tetragonal Sc₂Ag₂Cr₃WO₁₆ [P4̄m2, No. 115] / HSE06 / formation energy from the elements: -1.81 eV atom⁻¹
rhombohedral Nb₂CrRu₃ [R3̄m, No. 166] / r2SCAN (remark: doubtful: it includes the strain energy of another functional's geometry) / formation energy from the elements: -0.08 eV atom⁻¹